DFT results

## InGaAlP3 (P3m1)
r2SCAN results
remark: without LO-TO splitting
top zone-centre optical mode: 442 cm⁻¹

## CaWF6 (calcium tungsten fluoride) (P312, No. 149)
PBEsol results
remark: doubtful: differences from other cells or methods may come from unequal k-meshes, smearings or other settings; without LO-TO splitting
top zone-centre optical mode: 623 cm⁻¹